gas-phase reaction MnCp(CO)2(CNMe) → MnCp(CO)2 + CNMe, CNMe: methyl isocyanide by PBE0-D3(BJ) (remark: this method missed its lab check; a ground state's spin is unsure) -> bond dissociation enthalpy at 298 K 194.4 kJ/mol, reaction entropy at 298 K and 1 bar 173 J/(mol K)
α-cristobalite SiO2(101) with 4.9 single silanols per nm², reaction Hf-O-H* + SiMe3(NMe2) → Hf-O-SiMe3* + HNMe2 (next cycle's ligand exchange; following O-H* + HfCl4 → O-HfCl3* + HCl and then O-HfCl3* + H2O → O-HfCl2(OH)* + HCl and then O-HfCl2(OH)* + H2O → O-HfCl(OH)2* + HCl and then O-HfCl(OH)2* + H2O → O-Hf(OH)3* + HCl; the grafted Hf is bonded to one O and one OH of the surface), 1.63 nm² cell by rev-vdW-DF2//r2SCAN+rVV10 (remark: r2SCAN+rVV10 missed its lab check on barriers; the barrier may be largely the molecule's release from another site) -> energy barrier measured from the adsorbed state 0.55 eV, relative energy of the transition state (zero = separated reactants) -0.28 eV, activation energy of the reverse reaction starting from the adsorbed products 0.95 eV, energetic span δE, max(E$_j$ − E$_i$) with state j after state i, desorption included 0.55 eV
CF$_3$CH$_2$CH$_2$ + H⁺ + 2e⁻ channel in the electron ionization of gas-phase CF$_3$CH$_2$CH$_3$, parent molecule: 1,1,1-trifluoropropane by r2SCAN-D4//ωB97X-D3(BJ) -> thermodynamic threshold (T = 0 K) 17.73 eV
otherwise H-terminated Si(001)-2×1, band of the Ge-H stretch of GeH2 bonded to two Si (the lower in wavenumber of 2 such; one mode per cell) at the reacting site before the step Cl* + H* → HCl(g) (with one atom from each of two neighbouring top atoms that aren't dimerised (SiH-Cl and GeH-H); each site atom also has an outer H), A$_{cell}$ = 2.4 nm² by GGA-PBEsol -> average length of the bonds undergoing the stretching vibration 1.548 angstrom
periclase (MgO), Pt in an interstitial position by HSE (remark: a lower state may be missing; a further charge may be stable; this method missed its lab check) -> lowest value of q among the stable charge states 0.00 e
InGaZnO$_4$ (amorphous), O vacancy (charge +1; the missing O was bonded to 2 Ga and 2 Zn; nearest metals Ga at 1.6 Å, Zn at 1.9 Å, Zn at 2.4 Å, Ga at 2.4 Å and Zn at 3.5 Å) by LAK on r2SCAN geometries (remark: not checked against measurements; a learned potential made the glass; this form is never the stable one in HSE06) -> standard deviation of the complete electron paramagnetic resonance line shape from hyperfine coupling to indium, gallium and hydrogen nuclei 44.3 mT, rms width of the whole ESR spectrum from In, Ga and H hyperfine coupling with the dominant nucleus omitted 3.3 mT, spin delocalization (participation ratio, fraction of the ~170-atom cell) 0.052
CH$_2$NC* fragmentation step giving CH$_2$* + CN* on an Mo(110) slab by harmonic transition-state theory on optB88-vdW//rev-vdW-DF2 (remark: the same calculation in rev-vdW-DF2 missed its lab check on barriers) -> log10(k$_f$/s⁻¹) at 200 °C 6.8, log10(k$_f$/s⁻¹) at 300 °C 7.9, log10(k$_f$/s⁻¹) at 400 °C 8.7, log10 of the reverse reaction rate per site in s⁻¹ at unit coverages and 300 °C -4.0
aluminum- and titanium-doped Pca2_1 HfO$_2$ with the two dopants on 6.25% and 3.12% of the cation sites respectively and 1.56% of the O sites vacant for charge compensation, stress-free, Hf$_{29}$Al$_2$TiO$_{63}$ SQS supercell, one configuration by r²SCAN (remark: not checked against measurements; uncertain, as one strain is very soft) -> K$_{VRH}$ 181 GPa, isotropic aggregate shear modulus, (G$_V$ + G$_R$)/2 83 GPa